Calculations on the recoil ejection of HfF3 from the surface of initially bare amorphous HfO2, then modified (added HF: 15.1 per nm²) (kick along the outward normal to the group HfF3 as a whole, which has 3 Hf-F bonds to the surface and whose Hf lies 1.54 Å below the highest atom, 1.19 nm² cell at 0 K, one trajectory after a recoil of 14.88 eV, the departing fragment being the kicked atoms with any ligands that hung on them, less any that have broken away) with r²SCAN molecular dynamics (remark: may be off, as the trajectory didn't conserve energy well; a learned potential made the glass) yield a force opposing the fragment's departure at 14.8 fs of 3.83 eV/Å, a force opposing the fragment's departure at 31.3 fs of 3.96 eV/Å, a force opposing the fragment's departure at 47.8 fs of 3.97 eV/Å, a force opposing the fragment's departure at 67.3 fs of 3.85 eV/Å, a force opposing the fragment's departure at 88.3 fs of 1.89 eV/Å and a force opposing the fragment's departure at 110.8 fs of -4.02 eV/Å.